{"formula": "AsPSn", "sg": "Pbam", "xc": "r2SCAN+rVV10", "K_0 [GPa]": 29}
{"formula": "strontium silver arsenide (SrAgAs)", "sg": "P6_3/mmc", "xc": "hybrid DFT (HSE06)", "theoretical direct gap E_g^dir [eV]": 0.38}
{"formula": "strontium palladium oxide (Sr2PdO3)", "sg": "Immm", "case": "(001) surface", "xc": "r2SCAN+rVV10", "γ_surf [J/m2]": 0.89}
{"formula": "indium aluminum sulfide (In2AlS4)", "sg": "Fd-3m", "xc": "DFT (r2SCAN)", "magnetic moment [μB/atom]": 0.00}